[r2SCAN] Cu2SiS3 (Fdd2), (010) surface, 5.5 Å film: conduction band minimum below the vacuum level = 5.42 eV
[optPBE-vdW] Ta4CdC2P (Amm2): computed band-gap energy = 0.00 eV
[HSE06+D3(BJ)] ordered W0.25Mo0.75Se1.25Te0.75 (P1, triclinic), As incorporated on the Te sublattice (AsTe) (next to 2 Mo and 1 W), site fraction 1/6: computed width of the largest electronic gap close to E_F = 0.838 eV, computed HOMO-LUMO gap = 0.000 eV
[DD-r2SCANH] OsCd2C6N6 (P-31m, trigonal), neutral vacant N site (VN), supercell size: 30 atoms: computed HOMO-LUMO gap = 2.601 eV, total spin magnetic moment of the cell = 1 μ_B, maximum site-projected spin moment = 0.371 μ_B
[r2SCAN] Zr2PdSi2 (zirconium palladium silicide) (Immm, orthorhombic): unit-cell parameter a = 3.809 angstrom, b-axis length = 5.405 angstrom, length of lattice vector c = 8.249 angstrom, ρ_calc = 6.747 g/cm3, mean nearest-neighbor separation = 2.557 angstrom, separation of the closest pair of atoms = 2.372 angstrom
[r2SCAN] HfIrRh2 intermetallic (P4/mmm, tetragonal), neutral Rh on the Hf site (RhHf), supercell size: 32 atoms: mean radial displacement of the defect's first coordination shell (positive outward) = -0.064 angstrom, max. displacement of host atoms = 0.076 angstrom
[PBEsol] TiMo2Al2 intermetallic, film, in (100) orientation,, ca. 10 Å thick, in the ordered crystal's own setting: DOS near E_F (about ±0.2 eV) = 0.728 states/eV per atom
[r2SCAN] L12 PdCu3 (Pm-3m, cubic), Y incorporated on the Pd sublattice (YPd), site fraction 1/8: energy of substitution = 0.84 eV
[PET-OMat-S (machine-learned potential)] Ag12Sn3Sb (silver tin antimonide) (Fmm2, orthorhombic): G_VRH = 17.37 GPa, Hill-averaged Young's modulus = 48.32 GPa, maximum phonon frequency at Γ (simulation cell) = 136.6 1/cm, ΔE_mix vs. Pmmn Ag3Sn and Pmmn Ag3Sb = -2.173 meV atom⁻¹, Hill-averaged Poisson ratio = 0.391, longitudinal sound speed in the polycrystalline material = 3.208 km/s
[WC] MgSc3Ru2 intermetallic (P4/mmm, tetragonal), (1 1 0) surface plane, thickness t = 9.1 Å (remark: doubtful: it includes the strain energy of another functional's geometry): surface energy γ = 1.68 J m⁻²
[r2SCAN] Ag3Cu7 (Pmmm), (110) surface, 6.1 Å film (remark: doubtful: the cells may differ in a second way, such as a distortion that only some of them made, so their differences needn't come from the stated change): surface energy γ = 1.38 J m⁻²
[LDA] IrRh2Zn (I4/mmm), Pt substituting for Ir, 1 in 8: DOS near E_F (about ±0.4 eV) = 0.830 states/eV per atom
[PBEsol] WMoSSe3, In substituting for W in a sheet, 1 in 6 (remark: doubtful): conduction band minimum below the vacuum level = 5.24 eV
[r2SCAN] rock-salt indium monotelluride, Ca incorporated on the In sublattice (CaIn), site fraction 1/16: DOS near E_F (about ±0.4 eV) = 0.423 states/eV per atom
[r2SCAN+D3(BJ)-ATM+SOC] MoSi2 (Pnma), As substituting for Si (10-fold site), 1 in 16: energy of substitution = 0.66 eV
[BLYP] LaAu3Ge (lanthanum gold germanide) (P1, triclinic), Al incorporated on the Ge sublattice (AlGe), site fraction 1/7 (remark: doubtful: it includes the strain energy of another functional's geometry): energy of substitution = -1.14 eV
[r2SCAN+D3(BJ)] Cd2SSe (P-4m2), Te substituting for Se, 1 in 8: energy of substitution = 0.57 eV
[HSE12] Ba2AgCu intermetallic (R3m, rhombohedral): DOS near E_F (about ±0.4 eV) = 0.591 states/eV per atom
[HSE06+D3] ZrSnS2Se2 (C2/m, monoclinic), freestanding sheet, thickness of 3 layers: computed direct band gap = 1.537 eV
[r2SCAN+SOC] Au3Ag7Sn (P3m1), neutral Ag vacancy (next to 7 Ag, 2 Au and 2 Sn), 33-atom cell, from the pure elements (remark: doubtful: it includes the strain energy of another functional's geometry): defect formation enthalpy ΔH_f = 0.44 eV
[SOGGA] Ni2In3 intermetallic (P-3m1, trigonal): DOS near E_F (about ±0.4 eV) = 0.346 states/eV per atom
[HSEsol] Au4Ag4GaSn intermetallic (C2, monoclinic): computed band-gap energy = 0.00 eV
[HSEsol] VSn3S3Se5 (Pm, monoclinic): maximum site-projected spin moment = 1.205 μ_B
[PBEsol] Sr2SbBr (I41/amd, tetragonal): computed band-gap energy = 0.76 eV
[r2SCAN] Hf2InC (R3m): cell volume per atom = 17.6 Å³/atom
[rev-vdW-DF2] tungsten sulfoselenide (C2/m, monoclinic): cell volume per atom = 19.4 Å³/atom
[HSE06] Ta4CoP (tantalum cobalt phosphide) (P4/mcc, tetragonal): computed band-gap energy = 0.00 eV
[LDA] Hf2In4Ga intermetallic (P4/mbm, tetragonal), neutral native Ga interstitial (Ga_i), supercell size: 28 atoms: DOS near E_F (about ±0.4 eV) = 0.432 states/eV per atom
[r2SCAN+SOC] Y2ZnIn intermetallic (Fm-3m, cubic), (1 1 0) surface plane, thickness t = 7.7 Å: computed band-gap energy = 0.00 eV
[HSE06] HgSe (P42/mnm), Cu substituting for Hg, 1 in 16: computed HOMO-LUMO gap = 0.000 eV
[r2SCAN] Ti9Sc2Al25 intermetallic (C2, monoclinic), pair in the far arrangement: DOS near E_F (about ±0.4 eV) = 0.529 states/eV per atom, pair binding energy (negative = bound) = 0.620 eV
[TM] Y2Pt3NiGe4 (yttrium platinum nickel germanide) (C222, orthorhombic), Ga incorporated on the Ge sublattice (GaGe) (site 2 of 3), site fraction 1/12 (remark: doubtful: it includes the strain energy of another functional's geometry): energy of substitution = -0.28 eV